First-principles data

formula & symmetry & system & theory & result \\
\hline
MnNiSe2 & R3m & sheet, 1 layer & LDA & mean density of states in a window of roughly ±0.2 eV centred on E$_{F}$ 0.504 states/eV per atom; spin polarization around the Fermi energy 53.48 %; maximum spin magnetic moment on a single atom 3.594 μ_B \\
TiSSe & P3m1 & - & PBEsol & mean density of states in a window of roughly ±0.2 eV centred on E$_{F}$ 0.264 states/eV per atom; mean Fermi speed 3.726 10⁵ m/s \\
orthorhombic MnP & Pnma & (001) surface, 11.7 Å film & PBE & mean density of states in a window of roughly ±0.2 eV centred on E$_{F}$ 0.564 states/eV per atom; spin polarization around the Fermi energy -36.49 %; maximum spin magnetic moment on a single atom 2.272 μ_B \\
RuNi(11$\bar{2}$0) surface & #166 & 5.2 Å thick film & PBE & mean density of states in a window of roughly ±0.2 eV centred on E$_{F}$ 2.160 states/eV per atom \\